Calculated properties

r2SCAN+D3(BJ) run on magnesium telluride MgTe [No. 166], point defect Cd_Mg, 1 of 14 replaced finished: substitution energy = 1.06 eV
HSE run on In₇P₂As₄Sb [No. 1] finished: calculated HOMO-LUMO gap = 0.000 eV
HISS+SOC run on thallium zirconium bromide Tl₂ZrBr₆ [No. 148], 2D sheet, 2L finished: CBM depth below vacuum = 3.69 eV
r²SCAN run on CaZnIn₅ intermetallic [No. 123], point defect Hg_Zn, 1 of 4 replaced finished: a-axis length = 4.862 Å, lattice parameter c = 7.497 Å, doped-site bond distance d_avg, averaged over the 8 nearest neighbours = 2.961 Å, relative change in volume per atom = 1.710 %
HSE run on yttrium bismuth oxide Y₃BiO₃ [No. 2], point defect Se_O (site 3 of 3), 1 of 12 replaced (remark: doubtful: it includes the strain energy of another functional's geometry) finished: substitution energy = 3.48 eV
r²SCAN run on La2Rh3Zn [R-3m], neutral La-on-Rh antisite, 24-atom cell, from the pure elements finished: defect formation enthalpy ΔHf = 3.08 eV
GGA-PBEsol run on Rh₃CuAl₄ intermetallic [No. 47], point defect V_Cu⁰, 32-site supercell finished: electronic DOS in a window of about ±0.4 eV centered on the Fermi energy = 0.366 states/eV per atom
GAM run on Cu₂TeCl₆, point defect Cu_Te⁰ in a sheet, 36-site supercell finished: calculated largest energy gap near the Fermi level = 1.603 eV, calculated HOMO-LUMO gap = 0.000 eV
PET-OMat-S (machine-learned potential) run on In₃P₂Sb [No. 25] finished: Voigt–Reuss–Hill shear modulus = 25.82 GPa, isotropic Young's modulus in the Voigt–Reuss–Hill (VRH) scheme = 65.71 GPa, frequency of the highest optical mode at Γ in the computed cell = 299.8 cm-1, VRH Poisson's ratio = 0.272, empirically predicted hardness HV = 3.899 GPa, polycrystalline longitudinal sound velocity = 4.086 km s⁻¹
HSE run on HgZn2S3 [Cmc21], (010) surface, 10.2 Å film finished: surface energy γ = 0.40 J m⁻²
r²SCAN run on CaFe₂Al₃ intermetallic [No. 63], point defect V_Fe⁰, 24-site supercell finished: electronic DOS in a window of about ±0.4 eV centered on the Fermi energy = 0.550 states/eV per atom, spin polarization ratio near the Fermi energy = -23.20 %, total magnetic moment per cell = 14.46 μB, largest local magnetic moment (spin contribution) = 2.312 μB
LDA run on Ti₂Te₅Se [No. 6] (remark: doubtful: it includes the strain energy of another functional's geometry) finished: energy of mixing ΔE_mix (reference states: TiSe₃ and TiTe₃, both in space group P21/m) = -7.049 meV atom⁻¹
PET-OMat-S (machine-learned potential) run on Ca₃Pt₂In₃ intermetallic [No. 157], point defect Pd_Pt, 1 of 6 replaced finished: substitution energy = 0.34 eV
LDA run on YGaSc4Al4N10 [C2] (remark: doubtful: it includes the strain energy of another functional's geometry) finished: energy of mixing ΔE_mix (reference states: YSc₂Al₂N₅ and GaSc₂Al₂N₅, both in space group C2/m) = -2.246 meV atom⁻¹
GGA-PBEsol run on rubidium sodium lithium telluride Rb₂NaLiTe₂ [No. 115], point defect Na_Li⁰, 24-atom supercell, elemental reference states finished: defect formation enthalpy ΔHf = 0.14 eV
r2SCAN+rVV10 run on MgSnAt4 [C2/m] (remark: doubtful: it includes the strain energy of another functional's geometry) finished: enthalpy of formation = -0.91 eV per atom
r2SCAN+D3(BJ) run on cesium strontium magnesium bromide Cs₂SrMgBr₆ [No. 225] (remark: doubtful: it includes the strain energy of another functional's geometry) finished: enthalpy of formation = -2.26 eV per atom
HSE run on LaPdIn₂ intermetallic [No. 63], (0 0 1) slab, 11.2 Å thick (remark: doubtful: it includes the strain energy of another functional's geometry) finished: surface energy γ = 1.10 J m⁻²
r²SCAN run on WRh intermetallic [No. 2] finished: a-axis length = 2.744 Å, length of lattice vector b = 4.428 Å, lattice parameter c = 4.814 Å, density ρ = 16.29 g/cm3, mean distance to the closest neighbouring atom = 2.704 Å, average distance between Rh and its 12 nearest neighbours = 2.746 Å
r²SCAN run on Pb4SnSe2Te3 [Fmm2], Sb substituting for Pb (site 3 of 4), 1 in 12 finished: lattice parameter c = 31.91 Å, relative change in volume per atom = 0.166 %
r²SCAN run on magnesium zinc oxide Mg₃ZnO₄ [No. 129], (1 0 0) slab, 7.5 Å thick finished: E_vac − E_VBM = 4.42 eV
r2SCAN+D3(BJ) run on Mo₃ReS₆Te₂ [No. 1], point defect I_S (site 6 of 6), 1 of 12 replaced finished: a-axis length = 3.254 Å, length of lattice vector b = 5.654 Å, lattice parameter c = 13.78 Å, doped-site bond distance d_avg, averaged over the 3 nearest neighbours = 2.789 Å, relative change in volume per atom = 3.951 %
LDA run on niobium silicide Nb₃Si₂ [No. 127] (remark: doubtful: it includes the strain energy of another functional's geometry) finished: enthalpy of formation = -0.69 eV per atom
SOGGA run on vanadium aluminum carbide V₃AlC₂ [No. 194], point defect N_C, 1 of 16 replaced finished: electronic DOS in a window of about ±0.4 eV centered on the Fermi energy = 0.500 states/eV per atom